Computed values

Q: What does r2SCAN meta-GGA give for HoTaO4 (C2/c)?
A: The mean Bader basin volume (Ho) is 12.3 Å³, the mean Bader basin volume (Ta) is 9.5 Å³ and the mean Bader basin volume (O) is 12.7 Å³.

Q: What does r2SCAN meta-GGA give for Sr2PdCu4Sb3 (P-4m2)?
A: The electrons per atom (filled shells, Pd 4d) is 9.6, the band centre from the Fermi level (filled shells, Pd 4d) is -2.51 eV, the electrons per atom (filled shells, Cu 3d) is 9.8, the band centre from the Fermi level (filled shells, Cu 3d) is -3.05 eV, the electrons per atom (filled shells, Sb 5s) is 1.7 and the band centre from the Fermi level (filled shells, Sb 5s) is -9.81 eV.

Q: What does r2SCAN meta-GGA give for Mg8RhAu2 (C2/m)?
A: The resistivity times mean free path along worst axis is 17.6 ×10⁻¹⁶ Ω m².

Task: estimate the r²SCAN+rVV10 result for BiPtTe (P213).
Answer: absorption of a small sphere in water (400 to 700 nm) 11 μm²/μm³ and absorption of a small sphere in water (700 to 1350 nm) 5.3 μm²/μm³

Q: What does r²SCAN+rVV10 give for Hg3HfSe2Cl6 (P21/c)?
A: The band centre from the valence band top (filled shells, Cl 3p) is -1.74 eV.

Q: What does r2SCAN meta-GGA give for Zr6CoSn2 (P-62m)?
A: The absorption of a small sphere in water (400 to 700 nm) is 15 μm²/μm³ and the absorption of a small sphere in water (700 to 1350 nm) is 5.0 μm²/μm³.

Task: estimate the r²SCAN+U result for Bi12CoO20 sillenite.
Answer: bulk over shear modulus 1.96, longitudinal sound speed 3.38 km/s, transverse sound speed 1.86 km/s, mean sound speed 2.07 km/s, Debye temperature 245 K and minimum lattice thermal conductivity 0.62 W/(m K)

Q: What does r2SCAN meta-GGA give for La2NiIn (P4/mmm)?
A: The states at the Fermi level is 0.68 per eV per atom.

Q: What does r2SCAN meta-GGA give for Ti3In2Al (P4/mmm) (remark: metallic, and in good metals electrons carry most of the heat)?
A: The electronic thermal conductivity by Wiedemann Franz at 300 K is 33 W/(m K), the bulk over shear modulus is 1.56, the longitudinal sound speed is 5.72 km/s, the transverse sound speed is 3.36 km/s, the mean sound speed is 3.73 km/s, the Debye temperature is 423 K and the minimum lattice thermal conductivity is 1.0 W/(m K).

Q: What does r2SCAN meta-GGA give for TlCuPaS4 (P21/m)?
A: The states at the Fermi level per eV per atom of its element (Tl 6s) is 0.001, the states at the Fermi level per eV per atom of its element (Tl 6p) is 0.007, the states at the Fermi level per eV per atom of its element (Cu 3d) is 0.094, the states at the Fermi level per eV per atom of its element (Pa 6d) is 0.027, the states at the Fermi level per eV per atom of its element (Pa 5f) is 0.26 and the states at the Fermi level per eV per atom of its element (S 3p) is 0.096.

Task: estimate the r²SCAN+rVV10 result for C7H11NO5 (P-1).
Answer: field gradient Vzz (N) -1.84 ×10²¹ V/m², field gradient's asymmetry (N) 0.18, quadrupole coupling size (N) 0.909 MHz and highest NQR line (N) 0.722 MHz

Q: What does r²SCAN+rVV10 give for GaSiS3 (P-31m)?
A: The mean electron mass is 0.64 m_e.

Task: estimate the r2SCAN meta-GGA result for La3Rh4Sn13 (Pm-3n).
Answer: absorption of a small sphere in water (400 to 700 nm) 12 μm²/μm³ and absorption of a small sphere in water (700 to 1350 nm) 3.8 μm²/μm³

Q: What does r2SCAN meta-GGA give for RhPdBi (P4/nmm)?
A: The mean Bader basin volume (Rh) is 16.2 Å³, the mean Bader basin volume (Pd) is 19.1 Å³ and the mean Bader basin volume (Bi) is 21.1 Å³.

Task: estimate the r2SCAN meta-GGA result for NbCoRhZn (F-43m).
Answer: volume 14 Å³/atom

Task: estimate the r2SCAN meta-GGA result for Cs2TiO2S (Cmcm).
Answer: energy above hull 0.0 meV/atom, cohesive energy 4.79 eV/atom and density 4.50 g/cm³